formula & symmetry & case & functional & remark & result \\
\hline
ordered Mg0.5Zn0.5Se & No. 122 & - & DFT-PBEsol & - & hole effective mass (harmonic mean over directions) 0.351 m0; VRH shear modulus G 20.06 GPa; E_Hill 53.77 GPa; second-order elastic constant C11 73.13 GPa; second-order elastic constant C12 47.64 GPa \\
Fe2CoGe & No. 216 & - & DFT-r2SCAN & - & electronic DOS in a window of about ±0.4 eV centered on the Fermi energy 0.621 states/eV per atom; spin polarization ratio near the Fermi energy -32.93 %; highest spin magnetic moment among all atomic sites 2.850 Bohr magnetons \\
CaPt2Ga2 & P4/nmm & neutral Pt-on-Ca antisite, 30-atom cell, from the pure elements & DFT (LDA) & doubtful: it includes the strain energy of another functional's geometry & defect formation energy 3.38 eV \\
Au4Ga3Sn3 & No. 156 & neutral point defect Ga_Au (site 2 of 4), 40-atom cell, from the pure elements & vdW-DF2 & doubtful: it includes the strain energy of another functional's geometry & defect formation energy 0.59 eV \\
CoPtNi5 & R3m & (11-20) surface, 3.8 Å film & DFT-PBEsol & - & net spin moment 0.87 μB per atom \\
Pd6SnBi2 & Cm & Ga substituting for Sn, 1 in 4 & DFT-HSE06 & - & substitution energy 0.21 eV \\
V2Ru & No. 139 & point defect Os_Ru, 1 in 9 & DFT-HSE06 & doubtful: it includes the strain energy of another functional's geometry & substitution energy -0.10 eV \\
BiAt & No. 12 & point defect As_Bi (3-fold site), 1 in 12 & PET-MAD-S 1.6+D3(BJ) (machine-learned potential) & - & substitution energy 0.18 eV \\
FrLi3S2 & No. 164 & - & rSCAN & - & median ħω of optical transitions 6.594 eV \\
NaAgN2O4 & No. 43 & neutral point defect v_N (site 2 of 2), 32-atom cell & DFT-HSE06 & - & calculated largest eigenvalue gap in the neighborhood of the Fermi level 2.522 eV; calculated occupied-unoccupied gap 2.522 eV; total spin magnetic moment of the cell 1 Bohr magnetons; highest spin magnetic moment among all atomic sites 0.437 Bohr magnetons \\
Fe5Ni6Ge & - & (001) film, about 10 Å thick (on the ordered crystal's own axes) & DFT-PBEsol & - & work function φ 4.73 eV \\
Ga2Al3P3Sb2 & Imm2 & (010) surface, 10.1 Å film & DFT-PBEsol & - & electron affinity 4.54 eV \\
ordered Ge0.125Si0.875 & No. 166 & point defect N_Ge, under +0.8% of biaxial strain in the (0001) plane ({111} on the underlying cubic axes), 1 in 4 & DFT-HSE06 & - & electronic DOS in a window of about ±0.4 eV centered on the Fermi energy 0.353 states/eV per atom \\
Mn3Ni2 & No. 123 & (001) surface plane, 7.6 Å film & DFT-r2SCAN & - & mean nearest-neighbour (NN) spacing 2.472 Å; extent of the slab's atomic coordinates along the surface normal 6.088 Å; min. internuclear distance 2.414 Å \\
Bi3InSe6 & No. 36 & point defect Ga_In, 1 in 4 & DFT (LDA) & doubtful: it includes the strain energy of another functional's geometry & substitution energy -0.11 eV \\
ordered Hf0.75Ti0.25Se1.5Te0.5 & No. 10 & neutral point defect Ti_Te, 24-atom cell, from the pure elements & r2SCAN+D3(BJ) & - & defect formation energy 2.97 eV \\
CrCuAl & No. 129 & neutral point defect Al_Cu, 24-atom cell & AM05 & - & electronic DOS in a window of about ±0.4 eV centered on the Fermi energy 0.514 states/eV per atom \\
Ti2PdCu2 & No. 129 & - & PET-MAD-S 1.6 (machine-learned potential) & - & VRH shear modulus G 45.38 GPa; E_Hill 122.7 GPa; second-order elastic constant C11 157.1 GPa; second-order elastic constant C12 141.4 GPa; second-order elastic constant C13 108.2 GPa; second-order elastic constant C33 213.7 GPa \\
Fe3Ga & - & (10-10) film, about 13 Å thick, with Ni for the outermost Fe & DFT-PBEsol & - & net spin moment 1.47 μB per atom \\
In6P2As3Sb & No. 25 & neutral point defect v_In (site 4 of 4), 24-atom cell, from the pure elements & PBEsol+D3(BJ) & doubtful: it includes the strain energy of another functional's geometry & defect formation energy 2.92 eV \\
MgCuVO4 & No. 63 & point defect Ge_V, 1 in 6 & DFT-PBEsol & - & a 5.676 Å; unit-cell parameter b 8.565 Å; cell parameter along the c axis 6.290 Å; mean dopant–neighbour distance over the 4 closest atoms 1.767 Å; relative change in volume per atom 0.297 % \\
Y3NiGa3Sn2 & No. 157 & - & DFT-r2SCAN & - & a 7.261 Å; cell parameter along the c axis 4.250 Å \\
MoRh & No. 123 & (110) surface plane, 9.6 Å film & DFT-r2SCAN & - & work function φ 4.45 eV \\
Ta2WVS8 & Pmm2 & neutral F interstitial, 24-atom cell & DFT-PBEsol & - & electronic DOS in a window of about ±0.4 eV centered on the Fermi energy 0.483 states/eV per atom; total spin magnetic moment of the cell 0.000 Bohr magnetons; highest spin magnetic moment among all atomic sites 0.000 Bohr magnetons \\